First-principles data

W4Ta3Mo9 (Pm-3m) (+1.6% biaxial strain in the (110) plane) was studied in PET-OMAD-S (machine-learned potential), where its atomic volume equals 16.0 Å^3/atom.

Within r2SCAN, As1 Co2 Ni9 (No. 123) ((001) plane strained biaxially by -1.6%) is found to have a DOS near E$_{F}$ (about ±0.4 eV) of 0.945 states/eV per atom, a spin polarization P close to the Fermi level of -65.50 % and a highest spin magnetic moment among all atomic sites of 2.015 μ_B.

CoAgInSb (Pmn21) (on the lattice of CoNiInSb) was studied in LDA, where its DOS near E$_{F}$ (about ±0.2 eV) equals 0.456 states/eV per atom.

Hf2 Se4 Te2 Zr1 (No. 164) (biaxially strained by +1.5% in the (0001) plane, cell otherwise fixed) was studied in r2SCAN+D3(BJ), where its avg. NN distance r$_{NN}$ equals 2.732 Å, its distance from selenium to the closest atom in its first coordination shell equals 2.668 Å and its longest Se–neighbour distance in the first coordination sphere equals 2.713 Å.

S5 Sn1 Te1 V2 (No. 156) (lattice fixed to that of SnMo$_{2}$S$_{5}$Te) was studied in MS2, where its DOS near E$_{F}$ (about ±0.2 eV) equals 0.114 states/eV per atom, its spin polarization P close to the Fermi level equals 63.04 % and its highest spin magnetic moment among all atomic sites equals 1.161 μ_B.

Within SevenNet-l3i5 (machine-learned potential), Al7 Co1 Ti2 W2 (No. 44) is found to have a bulk modulus of 149 GPa.

Cl4 Xe1 (No. 87) (at a pressure of 4 GPa) was studied in rVV10, where its CBM effective mass equals 0.48 m_e.

Within MS-PBEl, Au2 Sb1 Sn1 (No. 166) (remark: doubtful: the k-mesh, or the interpolation on it, may be too coarse) is found to have a DOS near E$_{F}$ (about ±0.4 eV) of 0.408 states/eV per atom.

Cu1 P2 U1 (No. 139) ((001) plane strained biaxially by +3%) was studied in PET-OMat-S (machine-learned potential), where its atomic volume equals 16.9 Å^3/atom.

Cu3Sn2Sb (P4/mmm) was studied in PBEsol, where its atomic volume equals 18.2 Å^3/atom.

Within r2SCAN, Ba5 Bi2 O1 S1 (No. 123) is found to have a C$_{13}$ of 20.05 GPa, a C$_{33}$ of 68.85 GPa, a C$_{44}$ of 18.67 GPa, a VRH Poisson's ratio of 0.250, a v$_{L}$ (polycrystal) of 3.369 km s⁻¹ and a transverse elastic wave velocity in the polycrystal of 1.946 km s⁻¹.

NaCdPbSb (F-43m) was studied in vdW-DF3-opt2, where its atomic volume equals 28.1 Å^3/atom.

Within r2SCAN, Ag3 Ba2 Ni1 Si2 (No. 156) (lattice fixed to that of Ba$_{2}$NiCu$_{3}$Si$_{2}$) is found to have a bulk modulus of 100 GPa.

pyrite-type PtN$_{2}$ was studied in r2SCAN+D3(BJ)+SOC, where its CBM effective mass equals 0.44 m_e.

Within r2SCAN+rVV10, Al1 Cu1 Nb1 (No. 74) is found to have an atomic volume of 14.4 Å^3/atom.

When unstrained TaSe2 (4H(b), P63/mmc) is measured, a = 3.46, c = 25.18 Å. When unstrained TaSe2 (α) is measured, the density is 8.6 g/cm³. 4H(b)-TaSe$_{2}$ ((10$\bar{1}$0) plane strained biaxially by +1.2%) was studied in r2SCAN+D3(BJ), where its c-axis lattice parameter equals 25.52 Å, its density ρ equals 8.395 g/cm^3, its avg. NN distance r$_{NN}$ equals 2.590 Å, its distance from selenium to the closest atom in its first coordination shell equals 2.587 Å, its longest Se–neighbour distance in the first coordination sphere equals 2.605 Å and its out-of-plane strain ε$_{⊥}$ for the (10$\bar{1}$0) orientation equals -0.407 %.